DFT results

Sr2ZnGe2OS6 [P-421m] by hybrid DFT (HSE06) => calculated widest gap near the Fermi level 3.619 eV, calculated gap between filled and empty levels 3.619 eV; vs measured: band gap 3.0 eV (tetragonal)
Au5Cu4Ge [P4/mmm] by DFT (r2SCAN) => volume 15.2 Å³ per atom